Simulation summary

TiSi [Cmmm], -2.4% uniaxial strain along [001] by MACE-MPA-0 (machine-learned potential) -> lowest zone-centre optic mode frequency (negative when imaginary) 154.4 cm⁻¹
Mg₃Sb₂P₄ [P-43m], +3.6% (001) biaxial strain by r2SCAN meta-GGA -> lowest zone-centre optic mode frequency (negative when imaginary) 49.11 cm⁻¹
GaAlPSb [R3m], -1.5% (10-10) biaxial strain by PET-OMat-S (machine-learned potential) (remark: without LO-TO splitting) -> top zone-centre optical mode 378 cm⁻¹
InYTeSe [Ima2] by SevenNet-l3i5 (machine-learned potential) (remark: without LO-TO splitting) -> top zone-centre optical mode 199 cm⁻¹